crystal  space group  system  functional  computed largest Eg near the Fermi energy [eV]  computed energy of the lowest unoccupied state relative to the highest occupied state [eV]
YSc4AlN6 (yttrium scandium aluminum nitride)  No. 156  Sn_Sc (site 3 of 4), x_Sn = 25%  r2SCAN  1.060  0.000
titanium orthosilicate  No. 216  -  PBE0  6.660  6.660